Computed values

Calculations on the (110) surface of Ni2FeGa (Fm-3m) (ending in Ni2FeGa over Ni2FeGa) with DFT (r2SCAN) yield a work function of 4.82 eV.
With r2SCAN+rVV10, we obtain for a (0001)-oriented Mo₂ZrO₈ surface (P-3m1, No. 164) (top layer O, then Mo, from the bulk band edges) an ionization potential (IP) of 9.15 eV.
Calculations on Cl on S's site in Ba2TiS4 (P21/m) (site 2e at 0.63 0.25 0.95) with r2SCAN+rVV10 with HSE06 band edges (remark: further charges may be stable) yield a donor level (+/0) above Ev of 2.50 eV and a donor level (+/0) below Ec of 0.81 eV.
Calculations on a (100)-oriented WRb₂S₄ surface (Pnma, No. 62) (top layer S, then Rb) with r2SCAN+rVV10 yield an isotropic surface stress f (tensile positive) of 0.1 N/m.
With hybrid DFT (HSE06), we obtain for a (001)-oriented ordered InAs₀.₂₅P₀.₇₅ surface (Amm2, No. 38) (top layer a half-occupied layer of In, then AsP, from the bulk band edges) an ionization potential (IP) of 4.97 eV.
Calculations on a (10-11)-oriented Rh₃Ni₂La surface (P6/mmm, No. 191) (top layer LaRh₂, then Ni and, on the other side, top layer Ni, then Rh) with DFT (r2SCAN) yield an average surface formation energy of 2.04 J/m2 and an isotropic part of the mean tensile surface stress of 2.0 N/m.
Calculations on a P atom occupying a Se lattice site (P_{Se}) in gamma-GaSe (3a site at x = 0, y = 0, z = 0.48, growth conditions giving the lowest defect formation energy) with r2SCAN+rVV10 with HSE06 band edges yield a formation energy E_f of the defect with charge 0 for a Fermi level at the top of the valence band of 1.46 eV and a formation energy E_f of the defect with charge -1 for a Fermi level at the top of the valence band of 1.52 eV.
With DFT (r2SCAN), we obtain for CuYO₃ (Pbcm, No. 57) a volume of 12.1 A^3/atom.
With r2SCAN+rVV10, we obtain for the (100) surface of CaBiS2F (P4/nmm) (ending in CaBiS2F over CaBiS2F) a depth of empty surface states below the conduction band minimum of 0.35 eV and an isotropic surface stress f (tensile positive) of 0.4 N/m.
Calculations on a (021)-oriented Ga₂NiDy surface (Cmcm, No. 63) (top layer Dy, then Ga) with DFT (r2SCAN) yield an outward displacement of the outermost Dy atoms relative to the slab centre of -0.11 Å.
With r2SCAN with HSE06 band edges, we obtain for Sb on Sn's site in Cu4CdZnSn2S8 (P-42m) (site 1d at 0.5 0.5 0) a donor level (+/0) above Ev of 0.69 eV, a donor level (+/0) below Ec of 0.44 eV, an acceptor level (0/−) above Ev of 1.06 eV and an acceptor level (0/−) below Ec of 0.08 eV.
Calculations on the (021) surface of Ba2VN3 (Cmce) (ending in Ba over N, Ba, N, V, N and BaN2, from the bulk band edges) with hybrid DFT (HSE06) yield an ionization potential (IP) of 2.53 eV.
With r2SCAN+rVV10, we obtain for a (001)-oriented Ba₄P₂O surface (Cmce, No. 64) (top layer a half-occupied layer of Ba, then Ba) a depth of empty surface states below the conduction band minimum of 0.11 eV and an isotropic surface stress f (tensile positive) of -0.1 N/m.
Calculations on a (001)-oriented Pt₂SrSb₂ surface (P4/nmm, No. 129) (top layer a half-occupied layer of Sr, then Sb) with DFT (r2SCAN) yield a work function of 2.41 eV.
With DFT (r2SCAN), we obtain for a (100)-oriented RuZrP surface (Pnma, No. 62) (top layer Zr, then Ru) an outward displacement of the outermost Zr atoms relative to the slab centre of -0.23 Å.
Calculations on interstitial Au in Na2AuSb (Cmcm) with hybrid DFT (HSE06) yield a donor level (+/0) above Ev of 0.67 eV and a donor level (+/0) below Ec of 0.00 eV.
With DFT (r2SCAN), we obtain for a (0001)-oriented Ir₃MnLa₂ surface (R-3m, No. 166) (top layer a half-occupied layer of Mn, then La) a work function of 2.56 eV.
With DFT (r2SCAN), we obtain for a (021)-oriented SnTi₃C surface (Cmcm, No. 63) (top layer Sn, then Ti) a work function of 4.17 eV.
With DFT (r2SCAN), we obtain for Ga on Zn's site next to W on In's site in InGaZnO4 (P2/m) (an ordered alloy) (remark: Ga_Zn–W_In(+4) may not be converged) a transition level (4+/3+) above Ev of 1.08 eV.
Calculations on Si migration by the interstitial mechanism in Y2RhSi3 (P63/mmc) (path: the easiest that leads in all three directions) with r2SCAN on a learned potential's paths yield an Em (3D) of 1.52 eV.
With hybrid DFT (HSE06), we obtain for a (001)-oriented VKP₂S₇ surface (C2, No. 5) (top layer a half-occupied layer of K, then S, from the bulk band edges) an electron affinity of 3.20 eV.
Calculations on Bi on Ba's site in BaBi2B4O10 (P21/c) with r2SCAN with HSE06 band edges (remark: further charges may be stable) yield a number of unpaired spins in charge state +1 of 0.00 and a number of unpaired spins in charge state 0 of 1.
Calculations on a (010) slab of insoluble anhydrite (CaSO₄) (top layer 2 O, then CaS, from the bulk band edges) with DFT (r2SCAN) yield an ionization potential (IP) of 7.67 eV.
Calculations on N on O's site next to N on O's site in alpha-quartz SiO2 (P3221) with hybrid DFT (HSE06) (remark: shallow levels aren't counted) yield a lower limit of the stable charge-state range of -2 e.
With DFT (r2SCAN), we obtain for a (010)-oriented baddeleyite-type TiO₂ surface (top layer a half-occupied layer of O, then O, from the bulk band edges) an ionization potential (IP) of 8.06 eV. Experimentally, TiO2 (anatase, I41/amd) has an ionisation energy of 7.3 eV (valence band maximum relative to vacuum).
Calculations on an Al-on-Y antisite defect (Al_{Y}) in Al₃YN₄ (Cm, No. 8) with DD-RSH-CAM yield a zero-phonon line (ZPL) for electron capture at q = +1 of 3.50 eV, a Franck–Condon relaxation energy on electron trapping by the +1 charge state of 0.97 eV, a mean phonon energy of the q → q − 1 electron-capture transition with q = +1 of 70 meV, a lower limit on the Huang–Rhys factor for electron capture by a center of charge +1 of 13.8, a classical electron capture barrier ΔEb (initial charge +1) of 1.66 eV and a photoluminescence peak energy for radiative recombination of a conduction-band electron with the defect in charge state +1 of 2.54 eV.
With DFT (r2SCAN), we obtain for the (110) surface of SrAu2O4 (I41/a) (ending in half a plane of Au over O) a specific surface energy of 1.43 J/m2.
Calculations on a (001)-oriented Sc₇AsS₅ surface (Cmcm, No. 63) (top layer a half-occupied layer of ScAs, then Sc) with DFT (r2SCAN) yield an outward displacement of the outermost Sc atoms relative to the slab centre of -0.06 Å and an outward displacement of the outermost As atoms relative to the slab centre of -0.36 Å.
Calculations on the (001) surface of CuWO3F2 (P21/m) (ending in half a plane of Cu over 2 F) with DFT (r2SCAN) yield a depth of empty surface states below the conduction band minimum of 0.75 eV and an isotropic surface stress f (tensile positive) of -0.9 N/m.
With r2SCAN with HSE06 band edges, we obtain for Cd vacancy in Mg6CdZnO8 (P4/mmm) (remark: further charges may be stable) a number of unpaired spins in charge state -1 of 1 and a number of unpaired spins in charge state -2 of 0.00.
Calculations on the (0001) surface of LiRhF6 (R-3) (ending in half a plane of Li over 3 F, from the bulk band edges) with hybrid DFT (HSE06) yield an ionization potential (IP) of 10.55 eV.
Calculations on a (10-2)-oriented C₉H₄MnN₂O₄ surface (P2₁/c, No. 14) (top layer OH, then H, from the bulk band edges) with r2SCAN+rVV10 yield an electron affinity of 2.69 eV.